* clean Mo(110), band of the C-H stretch of CH bonded to two C and Mo (the lower in wavenumber of 2 such; one mode per cell) at the reacting site after the step aniline → NHPh* + H* (aniline dissociates at a bond to H), 1.1 nm² per periodic cell: PBEsol (remark: such values missed their lab check in r2SCAN+rVV10; the product may have lower forms) harmonic vibrational wavenumber ν̃ 2926 cm⁻¹
* bare Ge(100), with buckled dimers (p(2×2)), C atom (bonded to 3 H and N; one of 8 alike) of intact adsorbed Ti(NMe2)4, coverage 0.78 per nm²: r²SCAN+rVV10 shortest C–H bond length 1.09 angstrom, length of the longest carbon–hydrogen bond 1.10 angstrom, bonded C–N distance 1.45 angstrom, height relative to the topmost heavy atom of the surface before adsorption 2.8 angstrom
* grain-boundary diffusion of Si in the bcc W Σ13 (510)[001] symmetric tilt boundary: r2SCAN (remark: this method missed its lab check; may depend on the cell's width) Si–V pair migration energy along [001] (W sites) 2.58 eV, diffusion barrier of the Si interstitial or interstitialcy along [1$\bar{5}$0] 5.48 eV
* sapphire (Al$_{2}$O$_{3}$), N$_\text{O}$-Hf$_\text{Al}$ complex, charge +1, spin 1/2, about C1 symmetry, nucleus: O with 3 Al at 1.85 to 2.02 Å and 1 Hf at 1.97 Å, 4.06 Å from the atom with the most spin: DD-PBE0 on HSE06 geometries isotropic ¹⁷O HFCC -4.99 MHz, ¹⁷O dipolar hyperfine coupling T (A∥ = a$_{iso}$ + 2T) -2.67 MHz, ¹⁷O nuclear quadrupole coupling e²Qq/h 2.20 MHz, spin-up minus spin-down electron count in the atom's Voronoi cell 0.013 electrons
* α-Ga$_{2}$O$_{3}$ (R$\bar{3}$c), S$_\text{O}$ center, BTE-RTA at 300 K, neutral defect density of 1e20 cm^-3: HSE06 (partly with r²SCAN force constants) + T-matrix and Boltzmann transport (remark: the same calculation in r2SCAN missed its lab check) phonon frequency at 50% cumulative lattice thermal conductivity 2.5 THz, phonon mean free path at 50% cumulative thermal conductivity 58 nm
* clean β-Mo$_{2}$N(001), ordered monolayer of the carboxylic acid C19H38O2 (R-COOH → RCOO* + ½ H2, R = octadecyl), grafting density 5.54 molecules/nm², 1 per simulation cell: optB88-vdW on rev-vdW-DF2 geometries (remark: this kind of calculation missed its lab check; r2SCAN+rVV10's magnetism here may be an artefact; such changes were mostly too negative; noisy by about 0.05 eV) work-function modification Δϕ due to the coating -0.99 eV
* interstitial H in amorphous InGaZnO4, 168-atom sample no. 1, Fermi level at the conduction band minimum, against ½H2: DD-PBE0 (remark: a learned potential made the glass; the activation energy is too high, to judge by measurements) E$_{f}$ + E$_{m}$ (lowest formation energy, long-range migration barrier), q = +1 0.70 eV
* tetragonal α-cristobalite SiO$_{2}$(101) with a surface OCH$_{3}$ coverage of 4.9 per nm², recoil ejection of O from the surface, O bonded to 2 Si atoms of the slab and 3.31 Å lower than the highest atom, initial velocity along the outward normal, 1.63 nm² supercell, T = 0 K: r2SCAN (remark: not checked against measurements) E$_{removal}$ (neutral O to infinite separation, unrelaxed) 9.51 eV
* wurtzite GaN (P63mc), Mn on Ga's site next to interstitial Be, charge +1, spin 5/2, about Cs symmetry, nucleus: Ga with 4 N at 1.91 to 2.00 Å and 1 Be at 2.61 Å, 3.49 Å from the atom with the most spin, mean of 2 alike: HSE06 (remark: the isotropic part lacks core polarization) ⁶⁹Ga isotropic hyperfine coupling 6.10 MHz, b(⁶⁹Ga) (axial hf term, A∥ = a + 2b) 0.61 MHz
* Al3Sc (Pm-3m), Cd migration by the vacancy mechanism, on Al's site, paired with a vacancy of Al: RPBE on r²SCAN geometries (remark: not checked against measurements) solute–vacancy binding energy (positive = attractive) 0.03 eV
* ZB InAs, Ni$_\text{i}$ center: r²SCAN+rVV10 (remark: a lower state may be missing) number of unpaired electrons in the +1 charge state 1, Ni local moment for q = +1 (PAW sphere) 0.61 μB
* bare C54-TiSi2(001), N atom (bonded to 2 C and Ta) of intact adsorbed Ta(NtBu)(NEt2)3, coverage 0.64 per nm²: r²SCAN ΔSCF on r²SCAN+rVV10 geometries (remark: not checked against measurements; the thin slab distorts; the surface is metastable, as it has a lower form; partly dissociated, with a bond stretched by over 18%; at best metastable, as a reacted form is lower; a bond of the surface opens; a charge-transfer final state, so the main line may lie higher) core-level N 1s binding-energy shift (relative to N bonded to 2 C and Ta in gaseous Ta(NtBu)(NEt2)3, after adding the adsorbate-free surface's work function) -1.08 eV, final-state (screening) part of the N 1s shift (relative to N bonded to 2 C and Ta in gaseous Ta(NtBu)(NEt2)3, after adding the adsorbate-free surface's work function) -1.96 eV
* intermediate formed during In–N scission of InF$_{2}$(H$_{2}$O)-NHIn(OH)$_{2}$(H$_{2}$O) (InN model cluster) by HF$_{2}$⁻ in water, 3 further explicit waters, etchant at 1 mol/L, a path on which the metal first binds the new group; at this point: with the bond whole and a new group other than water on the metal: B3LYP-D4/C-PCM In–N distance to the leaving group 2.210 angstrom
* HfZrO$_{4}$ (Pc), Sc$_\text{Hf}$-La$_\text{Zr}$ complex, polar orthorhombic phase, Hf and Zr in alternate (001) planes, charge -1, spin 1/2, about C1 symmetry, nucleus: La with 8 O at 2.30 to 2.93 Å, part of the defect, 2.31 Å from the atom with the most spin: HSE06 (remark: this charge is never the stable one; the isotropic part lacks core polarization) eigenvalue of the ¹³⁹La hyperfine interaction tensor with the smallest absolute value 88.3 MHz, intermediate-magnitude principal value of the ¹³⁹La hyperfine tensor 89.0 MHz, largest-magnitude principal value of the HFC tensor A(¹³⁹La) 234 MHz
* SiClF$_{2}$* → SiF$_{2}$* + Cl* on the Mo/Si-terminated (110) surface of tetragonal MoSi$_{2}$: optB88-vdW//rev-vdW-DF2 (remark: the same calculation in rev-vdW-DF2 missed its lab check) transition-state energy relative to the adsorbed reactant 0.04 eV
* amorphous Ga-Zn-O with Ga:Zn = 1:5, Zn atom (bonded to 4 O; 2.67 Å from the defect) at interstitial H (charge +1; as a hydroxyl; nearest metals Zn at 2.6 Å, Zn at 2.6 Å, Zn at 2.7 Å, Zn at 3.1 Å and Ga at 3.4 Å): r2SCAN (remark: not checked against measurements; a learned potential made the glass; includes a lasting rearrangement of the glass; without the cell's charged background, about 0.2 eV higher per unit of positive charge; with the core hole its sign may differ) initial-state Zn 1s core-level shift (CLS) from the mean Zn binding energy in the defect-free film 0.46 eV, initial-state Zn 1s core-level shift (CLS) from the same atom's binding energy in the pristine structure 0.33 eV
* ZrSiO4 (I41/amd), interstitial W: r2SCAN d$_{min}$(W–O), q = +4 1.78 angstrom
* amorphous mixed oxide of indium, gallium and zinc in the atomic proportions 2:1:2, O atom (neighbours Ga at 1.88 Å (which has 5 O), Zn at 2.04 Å (4 O), In at 2.18 Å (4 O), In at 2.25 Å (6 O); 2.43 Å from the defect) at an O vacancy (charge +2; the missing O was bonded to 2 In and 1 Zn; nearest metals In at 1.7 Å, In at 2.4 Å, Zn at 2.8 Å, Ga at 3.1 Å and Zn at 3.5 Å), broadening of 1 eV, energy axis shifted so the ZnO peak matches experiment: r²SCAN with half a core hole (remark: such values missed their lab check; a learned potential made the glass) O K-edge absorption onset at a cross section of 0.25 Mb 532.04 eV, centroid energy of the O K-edge absorption spectrum between 528 and 548 eV 538.56 eV, O K-edge NEXAFS peak position (1st of 2) 534.4 eV, O K-edge XAS peak position (peak 2 of 2) 537.6 eV
* clean Pt(111), ordered monolayer of the thiol C7H8S (R-SH → RS* + ½ H2, R = benzyl), grafting density 3.75 molecules/nm², 1 per simulation cell: rev-vdW-DF2 (remark: this kind of calculation missed its lab check; such tilts were far too large) tail tilt angle θ from the surface normal 45 degrees
* O_i near the SiO$_{2}$/4H-SiC(11$\bar{2}$0) interface, a-SiO$_{2}$, 0.4 Å from interface 2, bonding 1 C + 2 Si (charge 0) / 2 Si (charge -2): HSE06 (remark: one site in one model; its rebonding leaves an atom further out short of a bond) total spin magnetisation in charge state -2 0.00 μB, length of the shortest bond formed by the O atom, with Si, charge state -2 1.675 angstrom, IAO charge of the O atom, charge state -2 -0.98 e
* gaseous Co(CH3N(CH3)NH)Cl: ωB97M-V//ωB97X-D3(BJ) energy of the S = 1/2 state relative to the S = 3/2 state 30.4 kJ/mol
* gaseous (CF3)2CO, name: hexafluoroacetone: G0W0@ωB97X-D3(BJ)//ωB97X-D3(BJ) electron binding energy of occupied level 7, numbered downward from the highest with degenerate levels taken together 17.1 eV, electron binding energy of occupied level 8, numbered downward from the highest with degenerate levels taken together 17.9 eV, electron binding energy of occupied level 9, numbered downward from the highest with degenerate levels taken together 18.5 eV
* amorphous In-Ga-Zn oxide (In:Ga:Zn = 1:1:4), O atom (of a hydroxyl; neighbours Zn at 2.01 Å (which has 4 O), Zn at 2.06 Å (3 O), Zn at 2.08 Å (5 O); H at 1.025 Å; 1.03 Å from the defect) at interstitial H (charge -1; as a hydroxyl; nearest metals Zn at 2.3 Å, Zn at 2.5 Å, Zn at 2.5 Å, Zn at 2.6 Å and Zn at 2.9 Å): r²SCAN ΔSCF (remark: a learned potential made the glass; metals trap two of the electrons, and in HSE06 such forms are almost never as stable as charge +1; includes a lasting rearrangement of the glass; without the cell's charged background, about 0.2 eV higher per unit of positive charge) O 1s XPS binding energy shift vs. the mean over O atoms in the defect-free film 0.99 eV
* reaction of the OH⁻ anion with SnF$_{3}$–OSn(OH)$_{3}$ (model compound for SnO$_{2}$) that cleaves the Sn–O linkage in water, hydrolytic pathway, 1 M etchant, 3 added explicit waters: ωB97M-V/SMD//B3LYP-D4 (remark: this method missed its lab check; includes the metal's uptake of water; the metal may hold too few waters; forms with a further bridge, which can be much lower, were left out) Gibbs free energy of the reactant complex relative to the separated reactants at 25 °C -248.8 kJ/mol, activation free energy ΔG‡ for breaking the Sn-O bond at 25 °C (referenced to infinitely separated reactants) -179.3 kJ/mol, Gibbs free energy of the product complex relative to the separated reactants at 25 °C -206.3 kJ/mol
* amorphous In-Zn-O with In:Zn = 1:3, Zn atom (bonded to 4 O; 3.67 Å from the defect) at an O vacancy (charge 0; the missing O was bonded to 2 In and 2 Zn; nearest metals Zn at 1.8 Å, In at 2.2 Å, In at 2.2 Å, Zn at 2.4 Å and Zn at 3.1 Å): r2SCAN (remark: not checked against measurements; a learned potential made the glass; it may ionize in a larger cell; with the core hole its sign may differ) initial-state Zn 1s core-level shift (CLS) from the mean Zn binding energy in the defect-free film 0.00 eV, initial-state Zn 1s core-level shift (CLS) from the same atom's binding energy in the pristine structure 0.07 eV
* freestanding (111) film of cubic-phase CeO$_{2}$ (fluorite, space group Fm-3m) with a thickness of 5 cation layers, O → 2 F substitution, 3 per 51 Å² on each side: r²SCAN+rVV10 (remark: the same calculation in HSE06 missed its lab check; the k-mesh can miss a band edge) IE from the bulk valence band edge (two-face mean) 7.71 eV
* InAlP$_{2}$ (P$\bar{4}$m2), Mn$_\text{In}$ center: DD-RSH-CAM (remark: this method missed its lab check on levels) emission FWHM at room temperature for electron capture in charge state 0 0.23 eV
* monoclinic ZrO$_{2}$ (P2$_{1}$/c), Y$_\text{Zr}$-Nb$_\text{Zr}$ complex, charge -1, spin 1/2, about C1 symmetry, nucleus: O with 1 Zr at 2.01 Å, 1 Nb at 2.03 Å and 1 Y at 2.29 Å, 2.03 Å from the atom with the most spin: HSE06 ¹⁷O HFC principal value A$_{ii}$ (lowest in magnitude) -4.65 MHz, ¹⁷O HFC principal value A$_{ii}$ (second largest in magnitude) 7.25 MHz, ¹⁷O principal hyperfine coupling constant (largest in magnitude) 8.29 MHz, core-polarisation term of the isotropic ¹⁷O HFCC 1.39 MHz
* amorphous In-Ga-Zn oxide (In:Ga:Zn = 2:1:3), O atom (bonded to 3 In and 1 Zn; 3.17 Å from the defect) at an O vacancy holding two H (charge +2; as one H on metal and a hydroxyl; the missing O was bonded to 2 In and 2 Zn; nearest metals In at 2.1 Å, In at 2.2 Å, Zn at 2.6 Å, Zn at 3.1 Å and Zn at 3.2 Å): HSE06 on r²SCAN geometries (remark: such values missed their lab check; a learned potential made the glass) nuclear quadrupole coupling constant C_Q of ¹⁷O 2.21 MHz
* 4H-SiC (P63mc) with Cd on 1.56% of the C sites (7.6×10²⁰ cm⁻³), periodic array of neutral dopants, site beside 4 Si (hexagonal), at the undoped r2SCAN lattice, site symmetry 3m, no spin-orbit coupling: TASK on r²SCAN geometries (remark: not checked against measurements) ΔE$_{VBM}$ (doped − undoped, lowest sublevel, maj. spin) -0.113 eV, spectral weight w of the lowest-lying sublevel of the majority-spin valence-band edge 87 %, ΔE$_{VBM}$ (doped − undoped, 2nd-lowest sublevel, maj. spin) 1.935 eV, spectral weight of the 2nd-lowest sublevel of the split VB edge for majority spin 7 %
* am-In$_{2}$O$_{3}$, In atom (bonded to 4 O; to 5 O without the defect; 2.49 Å from the defect) at an O vacancy with one H 2.5 Å away (charge -1; as H on metal; the missing O was bonded to 3 In; the metals nearest to the vacant site are In at 1.7 Å, In at 2.0 Å, In at 2.5 Å, In at 3.3 Å and In at 4.0 Å): HSE06 on r²SCAN geometries (remark: such values missed their lab check, which had only other elements; a learned potential made the glass; it may ionize in a larger cell; metals trap two of the electrons, and in HSE06 such forms are almost never as stable as charge +1) ¹¹⁵In NMR quadrupolar coupling parameter C_Q 284 MHz
* Ru(0001) with a quarter monolayer of atomic oxygen adsorbed at hcp hollows in a (2×2) arrangement, surface O atom (bonded to 3 Ru, and to Nb of the adsorbate; 0.1 Å above the adsorbate-free surface's top heavy atom) beside intact adsorbed NbCl5, surface concentration Γ = 0.99 nm⁻²: PBEsol ΔSCF on r²SCAN+rVV10 geometries (remark: its lab check passed, but had no case like this) O 1s core-level binding energy (CLBE, Fermi-level reference, aligned to one measured peak) 531.23 eV